DFT results

Crystal	System	Functional	Remark	Binding energy (positive if bound) relative to interstitial H 4.3 Å into the β-Ga2O3 (Fermi level at the VBM of β-Ga2O3) [eV]	Binding energy (positive if bound) relative to interstitial H 4.3 Å into the β-Ga2O3 (Fermi level at mid-gap of β-Ga2O3) [eV]	Binding energy (positive if bound) relative to interstitial H 4.3 Å into the β-Ga2O3 (Fermi level at the CBM of β-Ga2O3) [eV]
W on Ga's site with added H near the interface of amorphous Al2O3 on β-Ga2O3(-201)	depth 2.3 Å in β-Ga2O3 (from interface 1)	HSE06 hybrid DFT	one site in one model; the passivant doesn't stay bonded at the defect; its depth differs with its charge; not checked against measurements	-0.02	-0.02	0.20